- monoclinic ZrO2, W(Zr), charge +1, spin 1/2, about C1 symmetry, nucleus: Zr with 7 O at 2.04 to 2.27 Å, 3.33 Å from the atom with the most spin: PBEsol on HSE06 geometries (remark: hardly checked against measurements for such a metal; the isotropic part is numerically unsure by about 3 MHz; the isotropic part lacks core polarization) isotropic hyperfine parameter a for zirconium-91 -5.86 MHz
- ordered Hf0.5Zr0.5O2 in No. 7, La(Hf), polar orthorhombic phase, Hf and Zr in alternate (001) planes, charge +1, spin 1, about C1 symmetry, nucleus: Zr with 7 O at 2.03 to 2.28 Å, 8.3 Å from the atom with the most spin: r²SCAN on HSE06 geometries (remark: a lower, rearranged state exists; the defect's images may have set the spin's place; the isotropic part is numerically unsure by about 3 MHz; the isotropic part lacks core polarization; in a test radical the isotropic part was over 25% off the all-electron value) isotropic hyperfine parameter a for zirconium-91 -5.92 MHz